First-principles data

elemental silicon, Pt-C pair (Pt_Si–C_i), charge -1, spin 1/2, about Cs symmetry, nucleus: Si with 1 C at 1.87 Å, 3 Si at 2.30 to 2.51 Å and 1 Pt at 2.40 Å, 1.87 Å from the atom with the most spin, mean of 2 alike / HSE / spin density integrated over the atom's Voronoi cell 0.009 electrons / integrated s spin density inside the atomic PAW sphere -0.003 electrons / Np↑ − Np↓ in the atom's PAW sphere -0.011 electrons / d-projected spin magnetization within the atom's PAW sphere 0.011 electrons